First-principles data

hafnium(IV) silicate (HfSiO₄) (I4̄m2, tetragonal) by DFT (PBE) → calculated E_g (direct) 4.166 eV
AuLi (P63/mmc) by DFT (PBEsol) → volumetric mass density 9.428 g/cm³, a 3.936 Å
MoSSe₃W, two-dimensional structure by PBE+SOC (remark: doubtful) → CBM depth below vacuum 3.96 eV
tantalum vanadium sulfide TaVS₅ (Pmm2, orthorhombic) by DFT-LDA → average volume per atom 19.9 A^3/atom
C₄Mo₃Si₂Ti₃ (P3m1, trigonal), +0.8% biaxial strain in the (0001) plane by PW91 → D(E) averaged from about 0.4 eV below to about 0.4 eV above E_F 0.495 states/eV per atom
yttrium scandium aluminum nitride YSc₂Al₂N₅ (R3m, rhombohedral), -3% biaxial strain in the (0001) plane by PET-MAD-S 1.6+D3(BJ) (machine-learned potential) → average volume per atom 10.0 A^3/atom
intermetallic Nb₃Ru₂Al₇ (Fmmm, orthorhombic) by PET-OMat-S (machine-learned potential) → formation enthalpy -0.26 eV/atom
indium gallium oxide InGaO₃ (R3̄, rhombohedral), -0.5% biaxial strain in the (0001) plane by GLLB-SC → calculated E_g (direct) 3.885 eV [observed: unstrained InGaO3 (β-Ga2O3 type, C2/m): band gap 3.3 eV (approximate)]
CdMgSTe (P3m1, trigonal), +2% biaxial strain in the (0001) plane by PW91 → lowest optical-branch frequency at the BZ center (negative for an imaginary mode) 42.87 cm^-1
HfTa4C5 (Immm), -0.5% uniaxial strain along [001] by r2SCAN meta-GGA → average volume per atom 11.3 A^3/atom
B₇InN₈ (Cmm2, orthorhombic), at 4 GPa by HSE06 hybrid DFT → calculated band gap 3.71 eV
As₄S₃Se₃ (Cm, monoclinic), -2.25% biaxial strain in the (100) plane, other dimensions held by PBE+D3(BJ) → strain energy E_s 9.416 meV/atom, mean in-plane stress (negative in compression) -2.954 GPa